Simulation summary

According to rev-vdW-DF2, a (100)-oriented surface of PtLaGe3 (P2/m, #10) (4.2 Å film) has a N(E) within ~0.2 eV of EF of 0.592 states/eV per atom. At the HSE06 level, CsAcTe2 (R-3m) shows an average electron effective mass of 0.48 m_e. According to LDA, NbTa3In4O16 (C2, #5) (remark: doubtful: it includes the strain energy of another functional's geometry) has a ΔEf of -2.70 eV atom⁻¹. At the HSE06 level, Nb3V2Tl (Cmmm) shows a N(E) within ~0.4 eV of EF of 0.565 states/eV per atom and an enthalpy of mixing ΔH_mix from the Cmmm end members V5Tl and Nb5Tl of 36.99 meV per atom. At the r²SCAN+rVV10 level, V_Nb⁰ (site 2 of 2) in Al12WNb2Ti (Cmm2, #35) (48-atom cell, from the pure elements) shows a ΔEf of 2.76 eV. According to HSE06, Si substituting for Ni in Zr3NiO (Cmcm) (1 in 6) has a substitutional energy of -0.70 eV. According to r²SCAN+rVV10, CuYO3 (Pbcm, #57) has an average volume per atom of 11.9 Å3/atom. According to r²SCAN, HgZn3Cu2B2Se8 (C2, #5) has a hole effective mass (harmonic mean over directions) of 0.288 m_e and an enthalpy of mixing ΔH_mix from the I-4 end members CuHg2BSe4 and CuZn2BSe4 of 0.118 meV per atom. According to PBEsol, Rh_Ir in IrLa2Ca2 (P2/m, #10) (1 in 6) has a N(E) within ~0.4 eV of EF of 0.959 states/eV per atom. According to r²SCAN, a slab model of the (110) surface of ScRbCs2F6 (about 13 Å thick (on the ordered crystal's own axes), with Br for the outermost F) has an electron affinity χ of 2.19 eV. At the bond-order (force field) level, Cd3TeSe2 (C2, #5) (remark: doubtful: it relaxed to a cell whose proportions differ from the given one's by over 8%) shows an enthalpy of mixing ΔH_mix from the P3121 end members CdTe and CdSe of 19.73 meV per atom. According to r²SCAN, Ta_Zr⁰ in Nb4TaZrN6 (P3m1, #156) (48-atom cell) has an average displacement of first-nearest-neighbor atoms away from the defect site of -0.046 angstrom and a max. displacement of host atoms of 0.046 angstrom.